Calculated properties

- InGaZnO₄ (amorphous, low density, 4.75 g/cm³), In atom (bonded to 5 O; to 6 O without the defect; 2.62 Å from the defect) at an O vacancy holding two H (charge +2; as one H on metal and a hydroxyl; the missing O was bonded to 2 In, 1 Ga and 1 Zn; nearest metals Zn at 2.0 Å, Ga at 2.1 Å, In at 2.6 Å, In at 2.7 Å and Ga at 3.3 Å): r2SCAN meta-GGA (remark: such values missed their lab check, which had only other elements; a learned potential made the glass; the sign means little, as η is near 1) C_Q(¹¹⁵In) 213 MHz, EFG asymmetry parameter η 0.95
- In₂O₃ in the amorphous state, In atom (neighbours O at 2.03, 2.05, 2.15, 2.20 and 2.22 Å; nearest metal In at 3.12 Å; 2.31 Å from the defect) at an O vacancy (charge +2; the missing O was bonded to 4 In; nearest metals In at 1.9 Å, In at 2.3 Å, In at 2.6 Å, In at 2.8 Å and In at 3.0 Å): LAK on r2SCAN geometries (remark: such values missed their lab check, which had only other elements; a learned potential made the glass) C_Q(¹¹⁵In) 231 MHz, EFG asymmetry parameter η 0.87